Computed values

MnCrO4 in Cmcm by r2SCAN+U → average QTAIM charge of Mn 1.69 e, average QTAIM charge of Cr 2.19 e, average QTAIM charge of O -0.97 e
K$_2$YbHgF$_6$ in C2 by r²SCAN → average QTAIM charge of K 0.90 e, average QTAIM charge of Yb 2.22 e, average QTAIM charge of Hg 0.83 e, average QTAIM charge of F -0.81 e
CaRh3SnSi in P-6m2 by r²SCAN → average QTAIM charge of Ca 1.46 e, average QTAIM charge of Rh -0.82 e, average QTAIM charge of Sn 0.43 e, average QTAIM charge of Si 0.58 e
Cu$_5$Zn$_2$Al$_2$ in C2/m by r²SCAN → average QTAIM charge of Cu -0.56 e, average QTAIM charge of Zn -0.08 e, average QTAIM charge of Al 1.48 e
Hf$_3$TiAl$_8$ in R3m by r²SCAN → average QTAIM charge of Hf 0.85 e, average QTAIM charge of Ti 0.93 e, average QTAIM charge of Al -0.44 e
BaGa$_2$SnS$_6$ in C2/c by r2SCAN+rVV10 → average QTAIM charge of Ba 1.51 e, average QTAIM charge of Ga 1.34 e, average QTAIM charge of Sn 1.67 e, average QTAIM charge of S -0.98 e
Na$_2$Mo$_2$O$_5$(SeO$_3$)$_2$ in C2/c by r²SCAN → average QTAIM charge of Na 0.91 e, average QTAIM charge of Mo 2.81 e, average QTAIM charge of Se 2.11 e, average QTAIM charge of O -1.06 e
Rb2ZnSn in Cmcm by r²SCAN → average QTAIM charge of Rb 0.71 e, average QTAIM charge of Zn -0.28 e, average QTAIM charge of Sn -1.14 e
CaYPdAg in F-43m by r²SCAN → average QTAIM charge of Ca 1.32 e, average QTAIM charge of Y 1.62 e, average QTAIM charge of Pd -1.67 e, average QTAIM charge of Ag -1.27 e
La4Ni3Ir in Pmm2 by r²SCAN → average QTAIM charge of La 1.22 e, average QTAIM charge of Ni -1.07 e, average QTAIM charge of Ir -1.66 e
C$_{22}$H$_{13}$IO$_2$ in P-1 by r2SCAN+rVV10 → average QTAIM charge of C 0.06 e, average QTAIM charge of H 0.07 e, average QTAIM charge of O -1.16 e, average QTAIM charge of I 0.20 e
SrZnSn in P6$_3$/mmc by r²SCAN → average QTAIM charge of Sr 1.41 e, average QTAIM charge of Zn -0.24 e, average QTAIM charge of Sn -1.16 e
RbSrUBr6 in P-31c by r2SCAN+U → average QTAIM charge of Rb 0.88 e, average QTAIM charge of Sr 1.60 e, average QTAIM charge of U 2.03 e, average QTAIM charge of Br -0.75 e
NiAuGa4 in P4/mmm by r²SCAN → average QTAIM charge of Ni -0.68 e, average QTAIM charge of Au -1.03 e, average QTAIM charge of Ga 0.43 e
TaCrCo in Amm2 by r²SCAN → average QTAIM charge of Ta 0.82 e, average QTAIM charge of Cr -0.05 e, average QTAIM charge of Co -0.77 e
KYBeTe$_3$ in Cmcm by r2SCAN+rVV10 → average QTAIM charge of K 0.81 e, average QTAIM charge of Y 1.86 e, average QTAIM charge of Be 1.52 e, average QTAIM charge of Te -1.40 e
CaLu$_2$O$_4$ in Cmcm by r²SCAN → average QTAIM charge of Ca 1.58 e, average QTAIM charge of Lu 2.14 e, average QTAIM charge of O -1.46 e
KAc$_2$NbO$_6$ in C2/m by r²SCAN → average QTAIM charge of K 0.85 e, average QTAIM charge of Ac 2.28 e, average QTAIM charge of Nb 2.71 e, average QTAIM charge of O -1.35 e
La$_2$Ir$_4$As$_3$P in P-4m2 by r²SCAN → average QTAIM charge of La 1.61 e, average QTAIM charge of Ir -0.68 e, average QTAIM charge of As -0.09 e, average QTAIM charge of P -0.22 e
Ti2Co3Ir3 in Pmmm by r²SCAN → average QTAIM charge of Ti 1.54 e, average QTAIM charge of Co 0.00 e, average QTAIM charge of Ir -1.03 e
SrRhPt$_2$Ga$_4$ in R-3m by r²SCAN → average QTAIM charge of Sr 1.38 e, average QTAIM charge of Rh -0.53 e, average QTAIM charge of Pt -1.22 e, average QTAIM charge of Ga 0.40 e
MoO$_3$ in Pc by r2SCAN+rVV10 → average QTAIM charge of Mo 2.83 e, average QTAIM charge of O -0.94 e
Ba$_2$Cu$_5$Zn$_{12}$ in R-3m by r²SCAN → average QTAIM charge of Ba 1.08 e, average QTAIM charge of Cu -0.23 e, average QTAIM charge of Zn -0.08 e
Ta$_3$Se$_2$ in Aem2 by r2SCAN+rVV10 → average QTAIM charge of Ta 0.63 e, average QTAIM charge of Se -0.94 e
Ag$_2$Zn in I4/mmm by r²SCAN → average QTAIM charge of Ag -0.16 e, average QTAIM charge of Zn 0.33 e
Ta2CSeS in P3m1 by r2SCAN+rVV10 → average QTAIM charge of Ta 1.86 e, average QTAIM charge of C -2.04 e, average QTAIM charge of Se -0.74 e, average QTAIM charge of S -0.94 e
MgMnInO$_4$ in P4$_1$22 by r2SCAN+U → average QTAIM charge of Mg 1.75 e, average QTAIM charge of Mn 1.82 e, average QTAIM charge of In 1.92 e, average QTAIM charge of O -1.38 e
Pd$_{14}$CuBi in Amm2 by r²SCAN → average QTAIM charge of Pd -0.07 e, average QTAIM charge of Cu 0.25 e, average QTAIM charge of Bi 0.71 e
NiIrSn2 in Pnnm by r²SCAN → average QTAIM charge of Ni -0.26 e, average QTAIM charge of Ir -1.11 e, average QTAIM charge of Sn 0.69 e
Mg$_2$In$_8$Sn in P4/mmm by r²SCAN → average QTAIM charge of Mg 1.44 e, average QTAIM charge of In -0.34 e, average QTAIM charge of Sn -0.14 e
Ag$_2$Mg$_2$TeO$_6$ in C2/m by r²SCAN → average QTAIM charge of Ag 0.59 e, average QTAIM charge of Mg 1.76 e, average QTAIM charge of Te 3.37 e, average QTAIM charge of O -1.35 e
Ba$_2$CuSi in Amm2 by r²SCAN → average QTAIM charge of Ba 1.01 e, average QTAIM charge of Cu -0.84 e, average QTAIM charge of Si -1.19 e